Simulation summary

r2SCAN meta-GGA run on tetragonal Al2Cu in I4/mmm, no. 139 finished: density ρ = 4.578 g/cm3, average nearest-neighbor distance = 2.610 Å, lattice parameter a = 2.747 Å, cell parameter along the c axis = 11.30 Å, mean bond length between the Cu site and its 8 nearest neighbours = 2.610 Å [experiment: a = 4.04 Å (θ' (tetragonal)); Al2Cu (khatyrkite, I4/mcm): density 4.42 g/cm³ (calculated from X-ray cell, natural crystal with minor Zn)]
HSE06 hybrid DFT run on rock-salt ZnO in Fm-3m, -1.5% uniaxial strain along [001] finished: density ρ = 6.944 g/cm3, average nearest-neighbor distance = 2.105 Å, shortest O–neighbor distance in the first coordination shell = 2.105 Å, longest O bond length in the first coordination shell = 2.150 Å, strain averaged over the two transverse directions = 0.595 % [experiment: unstrained ZnO (rock salt, Fm-3m): density 6.91 g/cm³]